Calculations on SrSnSb2 [#123] with r²SCAN+rVV10 yield a formation enthalpy of -0.47 eV atom⁻¹.
With r²SCAN+rVV10, we obtain for CsRhSeS [#160] a volumetric mass density of 6.11 g cm⁻³, a formation energy ΔEcp relative to the most competing phases of 14 meV/atom and an E_coh of 3.97 eV atom⁻¹.